Simulation summary

When an atomically thin sheet of B2CTe is calculated with PET-OMat-S (machine-learned potential) (remark: doubtful: it includes the strain energy of another functional's geometry), the formation energy is 0.72 eV per atom.

We ran r²SCAN+rVV10 on hexagonal nickel selenide (space group #194) (remark: doubtful: it includes the strain energy of another functional's geometry) and found that its formation energy is -0.28 eV per atom. Experimentally, NiSe (phase not stated) has a formation enthalpy of -14.1 kcal/mol (298 K).

We ran rev-vdW-DF2 on a sheet of MoSe2 and found that its formation energy is -0.61 eV per atom.

When TaMoN2 (space group P-6m2) is calculated with DFT-r2SCAN, the formation energy is -0.84 eV per atom.